First-principles data

| formula | method | remark | result |
|---|---|---|---|
| junction between AlGaAs (Al fraction 0.0625) and InGaAs (In fraction 0.0625), pseudomorphic on GaAs(001) | HSE06 + SOC | - | electron barrier from the first layer into the second -0.112 eV; hole barrier from the first layer into the second -0.0699 eV; calculated first layer's gap 1.37 eV; calculated second layer's gap 1.19 eV |
| Sn(100) (I4_1/amd)/ZnSnAs2(101) (I-42d) junction, fit 2 | r2SCAN+rVV10 | this method failed a lab check: work of separation | work of separation 0.685 J/m² |
| Al(110) (Fm-3m)/ZrGeTe4(010) (Cmc2_1) junction | r2SCAN+rVV10 | - | shortest distance across 2.57 Å; interface dipole -0.503 eV |
| SrF2(111) (Fm-3m)/MoTe2(0001) (P6_3/mmc) junction | r2SCAN+rVV10 | - | work of separation 0.255 J/m²; shortest distance across 3.16 Å; interface dipole -0.159 eV |
| Cmcm Pd3Te2(110) on P63/mmc MoS2(0001) | r2SCAN+rVV10 with HSE06 band edges | this method failed a lab check: a barrier's change between two metals on one substrate | electron barrier 0.529 eV; hole barrier 0.918 eV |
| PrMg(100) (Pm-3m)/Cu3PSe4(010) (Pmn2_1) junction | r2SCAN+rVV10 | - | shortest distance across 2.63 Å; interface dipole -2.12 eV |
| Fm-3m MgSe(100) on Pnma YScO3(001) | r2SCAN+rVV10 | - | work of separation 1.12 J/m²; shortest distance across 2.00 Å; interface dipole 0.159 eV |
| R-3m Sb(0001) on Pcca BiGaO3(001) | r2SCAN+rVV10 with HSE06 band edges | this method failed a lab check: a barrier's change between two metals on one substrate | electron barrier 0.443 eV; hole barrier 2.50 eV |